- MgIn₂GeN₄ [I4̄2m], -0.5% equibiaxial strain in (100): LDA volume per atom 13.3 Å³/atom